Computed values

Formula & Space group & Theory & Result \\
\hline
Na$_5$Li$_3$Br$_8$ & R-3m, No. 166 & r²SCAN shifted to the HSE06 gap & zero-frequency electronic refractive index 1.73; high-frequency dielectric constant ε$_∞$ 2.98; refractive index at 589 nm 1.75; long-wavelength birefringence 0.001; birefringence (λ = 589 nm) 0.001; V-number 36 \\
C$_{14}$H$_{12}$Cl$_2$O$_2$ & P-1, No. 2 & r²SCAN+rVV10 shifted to the HSE06 gap & zero-frequency electronic refractive index 1.87; high-frequency dielectric constant ε$_∞$ 3.49; refractive index at 589 nm 1.97; long-wavelength birefringence 0.533; birefringence (λ = 589 nm) 0.671; V-number 8.9 \\
C$_2$H$_3$N$_3$O$_4$SZn & P-1, No. 2 & r²SCAN+rVV10 shifted to the HSE06 gap & zero-frequency electronic refractive index 1.65; high-frequency dielectric constant ε$_∞$ 2.74; refractive index at 589 nm 1.67; long-wavelength birefringence 0.123; birefringence (λ = 589 nm) 0.129; V-number 59 \\
KTaP2O6(P2O7) & P212121 & r²SCAN shifted to the HSE06 gap & zero-frequency electronic refractive index 1.64; high-frequency dielectric constant ε$_∞$ 2.70; refractive index at 589 nm 1.66; long-wavelength birefringence 0.017; birefringence (λ = 589 nm) 0.019; V-number 43 \\
Na$_2$AgAsO$_4$ & Pmn2$_1$, No. 31 & r²SCAN shifted to the HSE06 gap & zero-frequency electronic refractive index 1.69; high-frequency dielectric constant ε$_∞$ 2.85; refractive index at 589 nm 1.72; long-wavelength birefringence 0.027; birefringence (λ = 589 nm) 0.034; V-number 31 \\
In$_4$ICl$_3$ & Cmmm, No. 65 & r²SCAN+rVV10 shifted to the HSE06 gap & zero-frequency electronic refractive index 2.46; high-frequency dielectric constant ε$_∞$ 6.06; refractive index at 589 nm 2.79; long-wavelength birefringence 0.019; birefringence (λ = 589 nm) 0.032; lowest photon energy with direct absorption coefficient α$_{dir}$ ≥ 1 μm⁻¹ 1.70 eV \\
C$_{17}$H$_{18}$O & P-1, No. 2 & r²SCAN+rVV10 shifted to the HSE06 gap & zero-frequency electronic refractive index 1.77; high-frequency dielectric constant ε$_∞$ 3.12; refractive index at 589 nm 1.81; long-wavelength birefringence 0.302; birefringence (λ = 589 nm) 0.353; V-number 22 \\
Li3Tb2SbS6 & C2/m & r²SCAN shifted to the HSE06 gap & zero-frequency electronic refractive index 2.62; high-frequency dielectric constant ε$_∞$ 6.87; refractive index at 589 nm 2.85; long-wavelength birefringence 0.162; birefringence (λ = 589 nm) 0.225; V-number 8.6 \\